{"compound": "orthorhombic ZrTi₂S", "space_group": "Cmcm", "method": "DFT (PBEsol)", "energy of formation [eV/atom]": -0.99}
{"compound": "tetragonal AgAlSnTe₄", "space_group": "I4̄", "method": "DFT (PBEsol)", "energy of formation [eV/atom]": -0.21}
{"compound": "rhombohedral Ba₃N₂", "space_group": "R3̄c", "method": "DFT (r2SCAN)", "energy of formation [eV/atom]": -0.50, "experiment": "Ba3N2 (phase not stated): formation enthalpy = -90.7 kcal/mol (298 K)"}
{"compound": "orthorhombic AgZnInTe₃", "space_group": "C222", "method": "DFT (r2SCAN)", "energy of formation [eV/atom]": -0.42}
{"compound": "tetragonal Sr₂HgP₂", "space_group": "I4/mmm", "method": "DFT (r2SCAN)", "energy of formation [eV/atom]": -0.98}
{"compound": "Sr2O(CN2)", "space_group": "R-3m", "method": "DFT (r2SCAN)", "energy of formation [eV/atom]": -1.62}
{"compound": "orthorhombic Rb₂Au₅In₃", "space_group": "Ibam", "method": "DFT (r2SCAN)", "energy of formation [eV/atom]": -0.31}
{"compound": "monoclinic V₁₂O₂₉", "space_group": "C2/m", "method": "r2SCAN+U", "energy of formation [eV/atom]": -2.29}
{"compound": "TaFe2", "space_group": "P63/mmc", "method": "DFT (r2SCAN)", "energy of formation [eV/atom]": -0.08, "experiment": "formation enthalpy = -13.8 kcal/mol, or -0.199 eV/atom (298 K)"}
{"compound": "rhombohedral LiGe₃SbTe₅", "space_group": "R3m", "method": "DFT (r2SCAN)", "energy of formation [eV/atom]": -0.21}
{"compound": "orthorhombic TaVNi", "space_group": "Amm2", "method": "DFT (r2SCAN)", "energy of formation [eV/atom]": -0.22}
{"compound": "rhombohedral LaGdO₂", "space_group": "R3̄m", "method": "r2SCAN+rVV10", "energy of formation [eV/atom]": -3.14}
{"compound": "tetragonal Ag₂Au₃", "space_group": "P4/m", "method": "DFT (PBEsol)", "energy of formation [eV/atom]": -0.06}
{"compound": "monoclinic Mg₂ZnAs₂", "space_group": "P2₁/m", "method": "DFT (r2SCAN)", "energy of formation [eV/atom]": -0.60}
{"compound": "NaInSi₂O₆ pyroxene", "method": "r2SCAN+rVV10", "energy of formation [eV/atom]": -2.69}
{"compound": "half-Heusler ScPdSb", "method": "DFT (r2SCAN)", "energy of formation [eV/atom]": -1.14}